Computed values

Within DFT (PBE), a (100) surface slab of Na2Au3 (thickness ≈ 7 Å) is found to have a work function of 3.99 eV.